## ordered Ge<sub>1.5</sub>Si<sub>1.5</sub>N<sub>4</sub> in Pm, No. 6, V<sub>Ge</sub><sup>0</sup> (site 1 of 3), 28 atoms per supercell
DFT-PBE results
net spin moment of the cell: 4 μB

## CoNiAl intermetallic in P3m1, No. 156, V<sub>Ni</sub><sup>0</sup>, 27 atoms per supercell
DFT-PBEsol results
remark: doubtful
net spin moment of the cell: 11.04 μB